Simulation summary

## Co$_{2}$FeSi$_{6}$(10-10) slab (space group P-3m1), 6.5 Å thick film
GGA-PBE results
remark: doubtful: it includes the strain energy of another functional's geometry
surface energy γ: 1.83 J/m^2

## Cu3Al (space group Pmmn), (100) surface, 4.2 Å film
PET-MAD-S 1.6 (machine-learned potential) results
surface energy γ: 1.58 J/m^2

## LaAu (space group Pm-3m), (110) surface, 15.8 Å film
GGA-PBEsol results
surface energy γ: 0.79 J/m^2

## HfPdSi (space group Pnma), (010) surface, 5.8 Å film
GGA-PBEsol results
surface energy γ: 2.52 J/m^2

## CuGaSSe (space group Cc), (010) surface, 11.5 Å film
GGA-PBEsol results
surface energy γ: 0.47 J/m^2

## RuTiTe(110) slab (space group F-43m), 8.6 Å thick film
GGA-PBEsol results
surface energy γ: 1.51 J/m^2

## MgGeO$_{3}$ (magnesium metagermanate) (space group C2/m), (001) surface, 22.9 Å thick film
r²SCAN results
remark: doubtful: it includes the strain energy of another functional's geometry
surface energy γ: 1.46 J/m^2

## rock-salt lutetium monobismuthide(001) slab (space group Fm-3m), 12.3 Å thick film
LDA results
remark: doubtful: it includes the strain energy of another functional's geometry
surface energy γ: 0.67 J/m^2

## AlGa$_{2}$P$_{2}$As(010) slab (space group Cm), 7.8 Å thick film
LDA results
remark: doubtful: it includes the strain energy of another functional's geometry
surface energy γ: 0.96 J/m^2

## dhcp aluminium(0001) slab, 16.5 Å thick film
PBEsol+D3(BJ) results
surface energy γ: 1.41 J/m^2
observed: Al (Fm-3m): mean surface energy 1.14 J/m² (at 23-32% of melting temperature, possibly oxidized surface, void annealing)

## δ-titanium(III) nitride(110) slab, 9.0 Å thick film
GGA-PBEsol results
remark: doubtful: it includes the strain energy of another functional's geometry
surface energy γ: 2.91 J/m^2

## Ti2PdZn (space group P4/mmm), (110) surface, 9.0 Å film
PET-OMAD-S (machine-learned potential) results
surface energy γ: 1.59 J/m^2